amorphous InGaZnO4 of low density (4.75 g/cm³), O atom (bonded to 3 Ga; 3.94 Å from the defect) at interstitial H (charge +1; as a hydroxyl; nearest metals Ga at 2.4 Å, Ga at 2.6 Å, Zn at 2.7 Å, Zn at 2.9 Å and In at 3.2 Å) by LAK on r2SCAN geometries (remark: such values missed their lab check; a learned potential made the glass) -> quadrupole coupling C_Q of ¹⁷O 5.11 MHz